First-principles data

detailed balance with unit sticking on rev-vdW-DF2 run on MoOI4 adsorbed on Mo(321) (remark: this method missed its lab check on binding energies; some starts fell apart, so it may be short-lived) finished: log10(k_des/s⁻¹) at 200 °C = -71.2, log10(k_des/s⁻¹) at 300 °C = -55.6, log10(k_des/s⁻¹) at 400 °C = -44.7
detailed balance with unit sticking on rev-vdW-DF2 run on cyclo[C(CH(CH3)2)CH2CH2C(CH3)CHCH] adsorbed on Ru(0001) (remark: this method missed its lab check on binding energies) finished: log10(k_des/s⁻¹) at 200 °C = -8.0, log10(k_des/s⁻¹) at 300 °C = -3.3, log10(k_des/s⁻¹) at 400 °C = 0.0
detailed balance with unit sticking on r²SCAN+rVV10//rev-vdW-DF2 run on MoO2Cl2* on Si-terminated t-MoSi2(112) (remark: the same calculation in rev-vdW-DF2 missed its lab check on binding energies; some starts fell apart, so it may be short-lived) finished: log10(k_des/s⁻¹) at 200 °C = -15.6, log10(k_des/s⁻¹) at 300 °C = -9.8, log10(k_des/s⁻¹) at 400 °C = -5.7